DFT results

## *Si2H6 → *SiH3SiH2 + *H on Rh(111) predosed with chlorine to 6.0 atoms nm⁻², 1.01 nm² cell
RPBE//rev-vdW-DF2 results
remark: not checked against measurements; it may split as it lands; a bond is so stretched that an adsorbate may be little more than its pieces; an adsorbed state may be short-lived
ΔE of reaction with adsorbates at infinite separation: -1.96 eV

## Sc in place of Ga paired with O in place of N at the 180° domain wall on (21-30) in wurtzite GaN, an IDB* with a kink every 2½ cells, whose step moves those kinks, charge +1, defect at (0.333, 0.667, 0) and (-0.333, 0.333, 0) of the non-polar parent's cell, one defect per 87 Å² of wall
r²SCAN on r²SCAN+rVV10 geometries results
remark: not checked against measurements; uncorrected for its images' field, which can attract the wall
defect binding energy at the domain wall, where positive values favor binding: 0.275 eV
absolute value of the defect energy difference between the two domains: 0.000 eV

## (2×1)-reconstructed Si(100) carrying one H on every dimer atom, etch step Cl2(g) → Cl (on a further Si and a further Si) + Cl (on a further Si), with the surface's Si-Si parted (the first reaction of Cl2 near the Si-Si back bond of (*Si)SiCl3; once the site has reacted with 2 HCl), 1.18 nm² cell
rev-vdW-DF2//r²SCAN+rVV10 results
remark: r2SCAN+rVV10 missed its lab check on barriers; a lower path may exist; another bond may react more easily
activation energy from the adsorbed state: 0.30 eV
energy of the TS referenced to the separated reactants: 0.05 eV
reverse reaction barrier: 0.66 eV
overall activation energy, taken as the largest climb from any state to a later one: 0.30 eV

## Ru(0001)-p(2×2)-O (θ = 1/4, hcp sites), surface Ru atom (bonded to H and 9 Ru, and to 2 B of the adsorbate; 1.1 Å below the adsorbate-free surface's top heavy atom) beside reacted B2H6 (split into B2H5 (on Ru) and H (on Ru)), coverage 0.99 per nm²
PBEsol ΔSCF on r²SCAN+rVV10 geometries results
remark: its lab check passed, but had no case like this; other products may be lower
binding energy of the Ru 3d5/2 photoemission line (zero at the Fermi level, calibrated using one measured line): 279.75 eV
Ru 3d5/2 binding energy shift relative to the substrate peak: -0.25 eV

## rhodium aluminide (Pm-3m, cubic), freestanding 0.95-nm-diameter nanowire oriented along the [100] direction, 16 atoms per repeat, as Al8Rh8
PBEsol + non-self-consistent spin-orbit coupling on rescaled r²SCAN geometries results
electronic density of states at the Fermi energy, N(EF): 0.386 states/(eV atom)

## h-BN-like AlN with 33.3% In substitution on the cation sublattice, layers constrained to be planar, clamped to the wurtzite phase's (0001) plane at +1% biaxial strain, one quasi-random Al32In16N48 cell
HSE06 on r²SCAN+rVV10 geometries results
remark: this method missed its lab check
calculated electronic band gap (counting any defect levels): 2.90 eV

## InGaZnO4 in a low-density amorphous state at 4.75 g/cm³, O atom (of a hydroxyl; neighbours Ga at 1.85 Å (which has 4 O), In at 2.22 Å (5 O); H at 0.983 Å; 0.98 Å from the defect) at interstitial H (charge -1; as a hydroxyl; nearest metals Ga at 2.3 Å, In at 2.6 Å, Zn at 3.0 Å, Ga at 3.1 Å and In at 3.1 Å)
HSE06 ΔSCF on r²SCAN geometries results
remark: a learned potential made the glass; metals trap two of the electrons, and in HSE06 such forms are almost never as stable as charge +1; without the cell's charged background, about 0.2 eV higher per unit of positive charge
O 1s BE shift vs. mean O BE of the defect-free film: 1.01 eV

## amorphous SiO2 with 4.1×10¹⁴ OH/cm², reaction [C2H3O2]* + Mo(cht)(CO)3 → [C2H3O2]Mo(cht)(CO)2* + CO (Mo(cht)(CO)3 = tricarbonyl(cycloheptatriene)molybdenum) at a full inhibitor layer of acetic acid (bound by AcOH + OH* → C2H3O2* + H2O; 3.4 per nm²), 1.45 nm² cell, gas at 10 Pa
transition-state theory on r²SCAN+rVV10 results
remark: not checked against measurements; one patch of a glass that a learned potential made; the slab has a lower form; with estimated vibrations
EA (Arrhenius) for volatile product desorption at 250 °C: 0.15 eV
log₁₀ of the Arrhenius prefactor for desorption of the gaseous reaction product, in s⁻¹, at 250 °C: 13.6
common logarithm of k_des in s⁻¹ for the volatile product at 250 °C: 12.1

## uncovered (110) face of molybdenum, C atom (bonded to 2 O and C, and to Mo of the surface) of intact adsorbed tBuCOOH, coverage 0.89 per nm²
r²SCAN ΔSCF on r²SCAN+rVV10 geometries results
remark: not checked against measurements
core-level C 1s binding-energy shift (relative to C bonded to 2 O and C in gaseous tBuCOOH, after adding the adsorbate-free surface's work function): -3.52 eV
initial-state part of the C 1s shift (relative to C bonded to 2 O and C in gaseous tBuCOOH, after adding the adsorbate-free surface's work function): 0.20 eV
final-state (screening) part of the C 1s shift (relative to C bonded to 2 O and C in gaseous tBuCOOH, after adding the adsorbate-free surface's work function): -3.72 eV

## zincblende gallium(III) antimonide, C dopant on a Sb site (C_Sb)
DD-RSH-CAM results
remark: this method missed its lab check
highest stable defect charge state: 0.00 e
minimum stable charge state: -1 e

## elementary step Ta(CH3)3Cl2* + Al(CH3)2Cl* → Ta(CH3)3Cl* + Al(CH3)2Cl2* on Al-terminated Al3Ta(110)
optB88-vdW//rev-vdW-DF2 results
remark: the same calculation in rev-vdW-DF2 missed its lab check; an adsorbed state has a lower form, perhaps behind a barrier; only an estimate, as no saddle converged; further bonds break past the saddle
activation energy relative to the separately adsorbed reactants: 1.04 eV

## amorphous Nb2O5, reaction Nb-O + H2O → Nb-OH + H-O of one molecule with one Nb-O bond, at one 3.99 Å bond picked for a low transition state, with the attacked Nb bonded to 6 O, and the leaving O to 2 Nb at angles of 55° and 167° to the bond, in the product
r²SCAN+rVV10 results
remark: a learned potential made the glass; other bonds change too; the molecule splits at another bond first; the attacked bond doesn't fully break
leaving-group distance d(Nb–O_lg) at the attacked Nb: 3.73 Å
interatomic distance from the attacked Nb center to the O of the reacting molecule: 1.82 Å
distance d(O–H) between the molecule's O and the H being transferred: 2.43 Å
distance of the transferred hydrogen atom from the leaving oxygen atom: 0.98 Å

## gaseous SnMe3(OAc), name: (acetato)trimethyltin
binary-encounter-Bethe (BEB) theory on Hartree-Fock orbitals with an ωB97M-V threshold results
remark: not checked against measurements
total cross section for ionization by electron impact at 10 eV: 0.0403 Å²
total cross section for ionization by electron impact at 12 eV: 0.480 Å²
total cross section for ionization by electron impact at 15 eV: 1.74 Å²
total cross section for ionization by electron impact at 20 eV: 5.92 Å²
total cross section for ionization by electron impact at 30 eV: 12.3 Å²
total cross section for ionization by electron impact at 50 eV: 17.8 Å²

## Si3N4 on GaN(1-100), mean line of the regular Ga atoms inside the GaN in a stack
HSE06 ΔSCF results
remark: one small model of the interface
Ga 2p binding-energy shift from gaseous GaCl3, with the solid referenced to the VBM of GaN and the gas to the vacuum level: -11.15 eV

## monoclinic HfO2 (P21/c), interstitial C, net spin 0 μB at charge 0 and 1 μB at charge -1, in a metastable form at charge 0
HSE06 results
remark: one charge is never the lowest (negative U); such energies were too low in their lab check
vertical transition energy for radiative electron capture, initial charge state 0: 0.48 eV
vertical defect-to-conduction-band transition energy, initial charge -1: 3.50 eV

## amorphous indium-gallium oxide (1:1 In:Ga), O atom (bonded to 1 In and 2 Ga; 2.63 Å from the defect) at an O vacancy holding one H (charge +1; as H on metal; the missing O was bonded to 1 In and 3 Ga; nearest metals Ga at 1.8 Å, In at 2.0 Å, Ga at 2.5 Å, Ga at 2.7 Å and Ga at 3.0 Å)
HSE06 on r²SCAN geometries results
remark: such values missed their lab check; a learned potential made the glass
¹⁷O C_Q: 5.38 MHz

## YRu2P2 (I4/mmm, tetragonal), r2SCAN structure
PBEsol + Boltzmann transport with a constant mean free path results
remark: the same calculation in r2SCAN missed its lab check
weak-field ordinary Hall coefficient at 295 K with the magnetic field along the a axis: 4.81 ×10⁻¹⁰ m³/C
ordinary part of the weak-field Hall coefficient at 295 K for H//c (RH < 0 if electron-like): 2.44 ×10⁻¹⁰ m³/C
direction-averaged initial slope dρ_H/dB of the ordinary Hall resistivity at 295 K (negative if electron-like): 4.02 ×10⁻¹⁰ m³/C

## first transition state in the aqueous cleavage of the Ge-Si bond of GeH2(SiH3)-SiH3 (a cluster model of SiGe) by F⁻ with NH4⁺, 3 further explicit waters, etchant at 1 mol/L, its parts already together, direct path with no adduct; at this point: Ge-F forms, Ge-O forms and Ge-Si breaks
B3LYP-D4/C-PCM results
germanium–silicon separation along the bond to the leaving group: 3.992 Å
imaginary frequency magnitude: 71 cm⁻¹

## non-crystalline HfO2 layer over a non-crystalline InGa3Zn2O8 underlayer, In atom (bonded to 6 O at 2.13 to 2.19 Å; 5.0 Å into the amorphous InGa3Zn2O8 from the interface) in a stack
HSE06 ΔSCF results
remark: atoms' shifts narrowly missed their lab check; one small model of the interface
ΔEB(In 3d) referenced to the average line position inside the a-InGa3Zn2O8 layer: -0.02 eV

## bare monoclinic ZrO2(-111), ligand transfer O* + SOCl2 → O-SOCl* + Cl*, which hands Cl to a top Zr atom (originally bonded to 6 O), 1.33 nm² cell
r²SCAN+rVV10 results
atomic charge of the reacting Zr atom at the transition state from Bader analysis: 2.66 e
atomic charge of the reacting O atom at the transition state from Bader analysis: -1.29 e
atomic charge of the reacting S atom at the transition state from Bader analysis: 2.03 e
atomic charge of the reacting Cl atom at the transition state from Bader analysis: -0.49 e

## CH2OH adsorbed on Ir(111)
rev-vdW-DF2 results
shortest adsorbate-to-substrate C–Ir bond distance: 2.09 Å
shortest adsorbate-to-substrate O–Ir bond distance: 2.24 Å
d_C–H of the adsorbed species: 1.10 Å
d_C–O of the adsorbed species: 1.48 Å
d_O–H of the adsorbed species: 0.98 Å

## the reaction Co(EtCp)* → Co(cyclo[C(CHCH3)CHCHCHCH])* + H* on Co(0001)
harmonic transition-state theory on rev-vdW-DF2 results
remark: this method missed its lab check on barriers; the barrier may be too low, as DFT didn't follow the whole path
log10(kf/s⁻¹) at 200 °C: 4.8
log10(kf/s⁻¹) at 300 °C: 6.1
log10(kf/s⁻¹) at 400 °C: 7.0
log10 of the reverse rate coefficient in s⁻¹ per surface site at 300 °C, for unit coverages of the reacting species: 6.2

## CH3NC(CH3)NCH2(ads) → CH3NC(CH3)NCH(ads) + H(ads) on Al-terminated RuAl(100)
harmonic transition-state theory on r²SCAN+rVV10//rev-vdW-DF2 results
remark: the same calculation in rev-vdW-DF2 missed its lab check on barriers
log10(kf/s⁻¹) at 200 °C: -1.7
log10(kf/s⁻¹) at 300 °C: 1.0
log10(kf/s⁻¹) at 400 °C: 2.9
log10 of the reverse rate coefficient in s⁻¹ per surface site at 300 °C, for unit coverages of the reacting species: 8.3
log10 of the reactive sticking probability at 300 °C: 0.0

## Al0.75Sc0.25N (wurtzite), Ge content 6.25% of cation sites, compensating cation vacancies 2.08% of cation sites, stress-free, one quasi-random Al32Sc12Ge3N48 cell, uniform polarization reversal through the layered hexagonal structure
r²SCAN+rVV10 results
mean anion displacement relative to the cations: 1.086 Å
path-averaged Z* per anion: -3.01 e

## amorphous multicomponent oxide with In, Ga and Zn cations in a mole ratio of 5:1:3, O atom (neighbours Zn at 1.89 Å (which has 4 O), Zn at 1.98 Å (4 O), In at 2.08 Å (6 O), In at 2.32 Å (6 O)), defect-free, quenched sample 3
HSE06 ΔSCF on r²SCAN geometries results
remark: not checked against measurements; a learned potential made the glass
O 1s BE shift vs. mean O BE of the defect-free film: -0.15 eV

## amorphous indium-zinc oxide (1:3 In:Zn), O atom (bonded to 1 In and 3 Zn; 2.59 Å from the defect) at an O vacancy holding one H (charge -1; as H on metal; the missing O was bonded to 1 In and 3 Zn; nearest metals Zn at 1.5 Å, Zn at 1.7 Å, Zn at 1.8 Å, Zn at 2.6 Å and Zn at 2.9 Å)
LAK on r²SCAN geometries results
remark: such values missed their lab check; a learned potential made the glass; metals trap two of the electrons, and in HSE06 such forms are almost never as stable as charge +1
¹⁷O C_Q: -2.19 MHz

## the reaction CNH* → NH* + C* on Si/Ti-terminated C54-TiSi2(131) (axes a < b < c)
harmonic transition-state theory on RPBE//rev-vdW-DF2 results
log10(kf/s⁻¹) at 200 °C: 0.4
log10(kf/s⁻¹) at 300 °C: 2.7
log10(kf/s⁻¹) at 400 °C: 4.3

## one Sn atom on free-standing graphene with a four-atom hole (one C and its three neighbours)
rev-vdW-DF2 on r²SCAN+rVV10 geometries results
remark: not checked against measurements; a lower path may be missing; leaving the opening costs more
trans-sheet penetration energy barrier measured from the as-landed position: 1.87 eV

## amorphous multicomponent oxide with In, Ga and Zn cations in a mole ratio of 2:1:2, In atom (bonded to 5 O; 3.67 Å from the defect) at an O vacancy (charge +2; the missing O was bonded to 1 In, 1 Ga and 1 Zn; nearest metals Zn at 2.3 Å, Ga at 2.7 Å, In at 3.0 Å, In at 3.1 Å and Ga at 3.4 Å)
r²SCAN results
remark: such values missed their lab check, which had only other elements; a learned potential made the glass
nuclear quadrupole interaction constant C_Q(¹¹⁵In): 277 MHz
quadrupolar asymmetry: 0.38

## aqueous-phase Ge–Si bond scission by OH⁻ in the Ge(OSiH3)(SiH3)2-SiH3 model cluster for SiGe under native oxide, 3 further explicit waters, etchant at 1 mol/L, associative path
r²SCAN-D4/SMD//B3LYP-D4 results
remark: this method missed its lab check; in ωB97M-V/SMD it lies below a neighboring minimum, so is no barrier from that side
Gibbs energy of activation for TS1 measured from the separated reactants (Ge-O formation and H transfer, 25 °C): 24.2 kJ/mol

## the reactant complex of the gas-phase reaction Hf(CH3O)(MeCp)2(CH3) + SiH3NHSiH3 → Hf(N(SiH3)2)(MeCp)2(CH3) + CH3OH, singlet; second reactant: a molecular model of an imide bridge; surface modeled: silicon nitride
PBE0-D3(BJ)//ωB97X-D3(BJ) results
remark: not checked against measurements
relative enthalpy at 298 K (vs. separated reactants): -33.0 kJ/mol

## gas-phase dissociation LuMe⁺ → Lu + CH3⁺
ωB97M-V//ωB97X-D3(BJ) results
remark: not checked against measurements; an atom's spin-orbit lowering may be too small
dissociation energy at 0 K: 6.32 eV